Calculated properties

According to r2SCAN, tetragonal (P42/nmc) HfO₂ co-doped with La on 12.5% and Ti on 6.25% of the cation sites, with compensating vacancies on 3.12% of the O sites (no applied stress, one SQS realization with cell contents Hf₂₆La₄Ti₂O₆₂) (remark: the same calculation in r2SCAN+rVV10 missed its lab check; the polar phase is strongly distorted; the tetragonal cell is distorted, and is tetragonal only on average) has a ΔE vs. Pca2_1 of -16.3 meV per formula unit. At the r²SCAN+rVV10 level, Hf₀.₅Zr₀.₅O₂ with the monoclinic P21/c structure, Pb acceptors on 6.25% of the cation sublattice, O-site vacancies (3.12%) providing charge compensation (no applied stress, one SQS realization with cell contents Hf₁₅Zr₁₅Pb₂O₆₂) (remark: not checked against measurements) shows a ΔE vs. Pca2_1 of -14.9 meV per formula unit. According to HSE06 on r²SCAN+rVV10 geometries, the nonpolar orthorhombic Pbcn polymorph of Hf₀.₅Zr₀.₅O₂ in which Al occupies 12.5% of the metal positions and F occupies 6.25% of the anion positions (no applied stress, one SQS realization with cell contents Hf₁₄Zr₁₄Al₄O₆₀F₄) (remark: not checked against measurements; a more distorted form of the stress-free polar phase is lower) has a ΔE vs. Pca2_1 of -15.4 meV per formula unit. According to PBEsol, monoclinic (P21/c) ZrO2 with Gd on 6.25% of the cation sites, Ce on 3.12% of the cation sites and compensating vacancies on 1.56% of the O sites (stress-free, one quasi-random Zr29Gd2CeO63 cell) (remark: not checked against measurements) has a ΔE vs. Pca2_1 of -28.9 meV per formula unit.